Crystal & Space group & Theory & Remark & top zone-centre optical mode [cm^-1] \\
\hline
CaMo$_2$O$_4$ & Fd$\bar{3}$m, No. 227 & PBEsol+U & without LO-TO splitting & 571 \\
Ba4AsPO & Cmcm & r²SCAN+rVV10 & has imaginary modes; without LO-TO splitting & 411 \\
CaC2O4 & Pmna & r2SCAN & without LO-TO splitting & 1721 \\
CaZr$_4$O$_9$ & C2/m, No. 12 & r2SCAN & has imaginary modes; without LO-TO splitting & 716 \\